Calculated properties

## amorphous In-Ga oxide (In:Ga = 3:1), O atom (of those within 4 Å) whose 1s level changes most at an O vacancy (charge 0)
LAK with a full core hole on r2SCAN geometries results
remark: such values missed their lab check; a learned potential made the glass; some sites may ionize in a larger cell; some sites aren't minima in HSE06; some sites include a lasting rearrangement of the glass
O K-edge XAS centroid (528–548 eV, 1 eV broadening, calibrated to the measured ZnO peak, averaged over the 5 O sites bonded to 4 In): 537.99 eV
center of gravity of the O K-edge absorption between 528 and 548 eV, averaged over the 3 sites with 1 In and 2 Ga nearest neighbors (1 eV broadening, calibrated against the experimental ZnO peak): 538.89 eV
average defect-induced shift in the oxygen K-edge absorption onset over 28 sites, each referenced to the same atom without the defect: -0.33 eV
defect-induced shift of the O K-edge XAS onset for the same atom (lowest of 28 sites): -0.92 eV
maximum signed shift among 28 sites of the O K-edge NEXAFS onset from that of the same atom in the defect-free cell: 0.64 eV
standard deviation (1σ) of the O K-edge absorption onset shift over 28 sites: 0.35 eV